[RPBE//rev-vdW-DF2] MoCp(CO)2(NO) adsorbed on Mo(110) precovered with 4.6 NH per nm², 1.75 nm² cell (remark: the same calculation in rev-vdW-DF2 missed its lab check on clean surfaces; an adsorbed state may be short-lived): adsorption energy (negative if bound) = -2.57 eV